Simulation summary

According to HSE06+D3, C6H10Cl4N4Pt (P-1) (at 2 GPa) has a calculated minimum vertical band gap of 4.029 eV.
At the PET-OMat-S (machine-learned potential) level, In3Ga4Sb6As (Cm) shows a V/N of 32 Å3/atom.
According to HSE06@PBE, ordered GaSe₀.₆₂₅S₀.₃₇₅ (P3m1) (+1% biaxial strain parallel to (0001)) has a calculated band gap of 1.7 eV.
At the DFT-PBEsol level, NbV₅C₃ (P31m) shows an average DOS within approximately ±0.2 eV of the Fermi level of 0.549 states/eV per atom, a G_VRH of 80.67 GPa, a polycrystalline Young's modulus (Hill) of 216.8 GPa, a stiffness matrix element C11 of 451.1 GPa, a stiffness matrix element C12 of 140.3 GPa and a stiffness matrix element C13 of 114.4 GPa.
At the HSE06+D3(BJ) level, C16H8S3 (P212121) shows a calculated band gap of 3.6 eV.
At the DFT-PBEsol level, Li₆PO₅I (F4̄3m) (+3% biaxial strain parallel to (001)) shows an average electron effective mass of 0.51 mₑ.
At the GW (G0W0@r2SCAN) level, PbF4 (C2/c) shows a calculated minimum vertical band gap of 3.201 eV.
According to PET-OMAD-S (machine-learned potential), La5Si4 (C2/m) has a formation energy of -0.7 eV atom⁻¹.
According to DFT-PBEsol, Mg4SiGeO8 (F-43m) (+0.75% biaxial strain in the (001) plane) has a calculated band gap of 3.8 eV.
According to DFT-PBEsol, SrNiMnGe2 (I-4m2) (-0.5% biaxial strain in the (110) plane) has a V/N of 18 Å3/atom.
At the SevenNet-0 (machine-learned potential) level, Ti₄FeAu (P4/mmm) shows a compression modulus of 144 GPa.
According to BLYP, ZnSnBr₆ (R3̄) has a stiffness matrix element C13 of 14.45 GPa, a stiffness matrix element C33 of 42.16 GPa, a stiffness matrix element C44 of 11.84 GPa, a Poisson's ratio (Hill) of 0.270, an isotropic aggregate V_P of 2.628 km s⁻¹ and a transverse wave speed c_T in a polycrystalline solid of 1.476 km s⁻¹.